- TaMoVCrC2 (#99), uniaxial [110] strain of +2%: r²SCAN lowest ω_opt(Γ) (< 0 if imaginary) 139.7 1/cm
- Ga5AlN2P4 (#156), under biaxial strain of +1.6% in the (11-20) plane: SG4 (remark: without LO-TO splitting) highest optical phonon frequency at Γ 600 1/cm
- chalcopyrite ZnGeP2 (I-42d): HSE06 ρ 4.125 g cm⁻³, mean NN distance 2.344 Å, a-axis length 5.474 Å, cell parameter along the c axis 10.74 Å, ⟨dNN⟩ (P site, 4-fold coordination) 2.356 Å; vs experiment: density 4.17 g/cm³ (chalcopyrite), a = 5.466 Å
- Al2BPAs2 (#156): GGA-PBEsol volume per atom 19.0 Å³/atom